Computed values

GdSF in P4/nmm by r2SCAN -> largest spin moment on one atom 6.766 μB
Rb3MnO4 in I-42m, at p = 0.5 GPa by r2SCAN -> largest spin moment on one atom 1.697 μB